intermetallic YCo₄Ni (P6̄m2, #187)
functional: r2SCAN meta-GGA
average volume per atom: 14 Å³/atom